{"formula": "wurtzite ZnO", "sg": "P63mc", "case": "Ag on Zn's site, charge -1, no free-carrier scattering, 1e20 defects/cm³", "xc": "PBEsol (partly with r2SCAN force constants) + T-matrix and Boltzmann transport", "remark": "the same calculation in r2SCAN missed its lab check on dopants that give free carriers; the defect's scattering is probably a little low; rough, as an atom is too loosely held to be harmonic", "mean phonon relaxation rate due to defect scattering at 1.5 THz [ns⁻¹]": 23, "mean phonon relaxation rate due to defect scattering at 2 THz [ns⁻¹]": 25, "mean phonon relaxation rate due to defect scattering at 3 THz [ns⁻¹]": 63, "mean phonon relaxation rate due to defect scattering at 4 THz [ns⁻¹]": 61}